Computed values

As1 Br6 K2 Tl1 in R3 / HSE06 / calculated min. direct gap: 2.21 eV / calculated band gap including spin-orbit coupling: 1.84 eV / calculated smallest same-k valence-to-conduction gap with SOC: 1.84 eV
InNbO4 in Pnc2 / GW (G0W0 from r2SCAN) / calculated min. direct gap: 5.21 eV / quasiparticle weight at the valence band maximum: 0.75 / quasi-particle pole strength at the conduction band bottom: 0.80 / calculated band gap including spin-orbit coupling: 5.16 eV / calculated smallest same-k valence-to-conduction gap with SOC: 5.18 eV
B2 Ba1 F8 in R-3m / HSE06 / calculated min. direct gap: 11.10 eV / calculated band gap including spin-orbit coupling: 11.00 eV
Ce2 Cl2 O7 Ta2 in C2/m / HSE06 / calculated min. direct gap: 2.56 eV
La2 Mg1 O8 Ru1 Sr2 in P-1 / HSE06 / calculated min. direct gap: 1.37 eV
C8H34Al2N6O16P4 in P-1 / HSE06 / calculated min. direct gap: 7.20 eV / calculated band gap including spin-orbit coupling: 7.16 eV
tetragonal Rb2KInF6 / HSE06 / calculated min. direct gap: 7.81 eV / calculated band gap including spin-orbit coupling: 7.63 eV
F3 S1 V1 in P21/c / HSE06 / calculated min. direct gap: 2.09 eV